Simulation summary

When LaScNi₂Ga₂ (#164) is calculated with SOGGA, the cell volume per atom is 17.6 Å3/atom.
When Na₂Sb₂STe₂Se (#1) is calculated with GGA-PBEsol, the VRH shear modulus G is 11.59 GPa, the E_Hill is 29.48 GPa, the Voigt-Reuss-Hill Poisson ratio ν_VRH is 0.272, the polycrystalline longitudinal elastic wave velocity v_l is 2.803 km s⁻¹ and the transverse acoustic velocity v_T in polycrystalline form is 1.568 km s⁻¹.
We ran GGA-PBEsol on AgCu₂SbTe₄ (#121) and found that its frequency of the lowest Γ-point optical mode (negative values denote imaginary frequencies) is 38.92 cm-1.
We ran MACE-MPA-0 (machine-learned potential) on Sr2Cu2MgO2S2 (I4/mmm) and found that its bulk modulus K is 76 GPa.
We ran HSE12s on Zr₂WAu (#225) and found that its frequency of the lowest Γ-point optical mode (negative values denote imaginary frequencies) is 117.8 cm-1.
When AsRhF₆ (#148) is calculated with GGA-PBEsol, the calculated density is 4.590 g cm⁻³, the average nearest-neighbor distance is 1.988 Å, the lattice parameter a is 5.121 Å, the unit cell dimension c is 13.94 Å and the avg. NN distance at the As site (6 neighbors) is 2.035 Å.
When lutetium oxysulfide (Lu₂O₂S) (#164) is calculated with PET-OMat-S+D3(BJ) (machine-learned potential), the mean phonon thermal conductivity κ_ph at a temperature of 300 K is 14.94 W/m·K, the κ_ph(300 K) perpendicular to the c axis is 17.50 W/m·K, the lattice thermal conductivity in the c direction at 300 K is 9.819 W/m·K and the mean phonon thermal conductivity κ_ph at 300 K, excluding phonon-isotope scattering is 14.99 W/m·K.
When Mg₃Hf₃Ir₃InGa₂ (#44) is calculated with HSE, the formation energy from the elements is -0.63 eV/atom.
When Hg₃ZnTe₄ (#121) is calculated with GGA-PBEsol, the C44 is 23.03 GPa, the Voigt-Reuss-Hill Poisson ratio ν_VRH is 0.336, the polycrystalline longitudinal elastic wave velocity v_l is 2.958 km s⁻¹, the transverse acoustic velocity v_T in polycrystalline form is 1.469 km s⁻¹ and the θ_D^el is 153.5 K.
When Ni₃CuSi₂ (#191) is calculated with GGA-PBEsol, the frequency of the lowest Γ-point optical mode (negative values denote imaginary frequencies) is -35.95 cm-1.
We ran DFT-LDA on V₂B₃ (#63) (+3% uniaxial strain along [100]) and found that its density of states N(E) averaged over approximately E_F ± 0.2 eV is 0.418 states/eV per atom.
We ran PET-OMat-S (machine-learned potential) on SrNiCuZn (#160) and found that its VRH shear modulus G is 23.82 GPa, its E_Hill is 62.33 GPa, its C11 is 123.2 GPa, its C12 is 54.90 GPa, its C13 is 19.10 GPa and its C33 is 79.50 GPa.